Simulation summary

r2SCAN gives cubic TiPbO3 (Pm-3m starting model) an energy relative to the P4mm structure of 21.85 meV/atom.